Sb4SeTe5 [Cm, no. 8]
functional: r2SCAN+rVV10
electron effective mass m*: 0.13 mₑ

Ti2CN [R-3m, no. 166], in the unit cell of Hf2CN
functional: GGA-PBE
average distance from each atom to its closest neighbor: 2.289 angstrom
mean bond length between the Ti site and its 6 nearest neighbours: 2.297 angstrom

TiMo4Cr3N8 [P3m1]
functional: MACE-MPA-0 (machine-learned potential)
incompressibility: 358 GPa

MgAg [Pm-3m, no. 221], in the unit cell of YAg
functional: PET-OMat-S (machine-learned potential)
incompressibility: 11 GPa
lab value: unstrained MgAg (beta', Pm-3m): bulk modulus = 66.2 GPa (single crystal, 250 K, from single-crystal elastic constants)

HfTi3N4 [C2/m, no. 12], (001)-plane biaxial strain: +4.5%
functional: PET-OMat-S (machine-learned potential)
volume: 10.8 A^3/atom

Co2PdGe [Fm-3m]
functional: GGA-PBEsol
formation enthalpy: -0.05 eV atom⁻¹

Ba2ScTaO6 [P4/mmm, no. 123]
functional: revPBE
remark: doubtful: it includes the strain energy of another functional's geometry
formation enthalpy: -2.98 eV atom⁻¹

Cd4SnSiO8 [I-4]
functional: HSEsol
calculated direct band gap: 2.439 eV

MgCdZnO3 [P3m1, no. 156], +2% biaxial strain parallel to (11-20), zero out-of-plane strain
functional: LDA
directional harmonic mean hole mass ⟨1/mh*⟩⁻¹: 1.145 mₑ
strain energy: 10.02 meV/atom
direction-averaged in-plane stress σip (positive for tension): 7.246 GPa

SrMgSe2 [P4/mmm, no. 123]
functional: GGA-PBEsol
directional harmonic mean hole mass ⟨1/mh*⟩⁻¹: 0.307 mₑ

Y2Se2Te [I-4m2, no. 119], at a pressure of 6 GPa
functional: GGA-PBE
volume: 31.0 A^3/atom

Pb2ZrTiO6 [I4mm, no. 107], (001)-plane biaxial strain: +1.5%
functional: PBEsol0
calculated Eg: 3.94 eV